DFT results

We ran LAK on r²SCAN geometries on an In atom (neighbours O at 2.09, 2.10, 2.11 and 2.25 Å; nearest metal Ga at 3.24 Å; 2.02 Å from the defect) with the most spin in its sphere at an O vacancy with one H 3.0 Å away (charge 0; as H on metal; the missing O was bonded to 2 In, 1 Ga and 1 Zn; the metals nearest to the vacant site are In at 1.9 Å, In at 2.0 Å, In at 2.6 Å, In at 2.9 Å and In at 3.4 Å) in non-crystalline In–Ga–Zn oxide with [In]:[Ga]:[Zn] = 2:3:1 (remark: not checked against measurements; a learned potential made the glass; the structure isn't a minimum in HSE06; the isotropic part lacks core polarization; this form is never the stable one in HSE06) and found that its A_iso(¹¹⁵In) is 1872 MHz, its ¹¹⁵In A-tensor principal value (smallest by absolute value) is 1818 MHz, its ¹¹⁵In A-tensor principal value (middle by absolute value) is 1821 MHz and its ¹¹⁵In HFCC (largest-magnitude principal component) is 1975 MHz.